(100)-oriented ferroelectric orthorhombic hafnia surface, 10.5 Å film / DFT (PBE) / electron affinity χ 2.88 eV; vs measured: HfO2 (phase not stated): electron affinity 2.5 eV
(0001)-oriented 4H-germanium surface [P6<sub>3</sub>/mmc], 6.7 Å film, hydrogen-capped / revPBE / electron affinity χ 3.92 eV
(10-10)-oriented wurtzite silicon carbide surface, 8.0 Å film, hydrogen-capped / WC / electron affinity χ 2.09 eV
zirconium germanate (ZrGeO<sub>4</sub>) [Cmmm], (010) facet, 13.4 Å film / DFT (PBEsol) / electron affinity χ 6.21 eV
Ca2NCl [R-3m], (11-20) surface, 5.4 Å film / r2SCAN+D3(BJ)-ATM / electron affinity χ 1.85 eV
In<sub>4</sub>Se<sub>3</sub>S [Pm], free-standing 2D crystal, 1 layer / PBEsol+D3(BJ) (remark: doubtful) / electron affinity χ 4.35 eV
Cd2ZnSTe2 [P3m1], (11-20) surface, 8.6 Å film / DFT (r2SCAN) / electron affinity χ 3.70 eV
(11-20)-oriented AlBN<sub>2</sub> surface [P3m1], 5.7 Å film / vdW-DF-cx / electron affinity χ 2.96 eV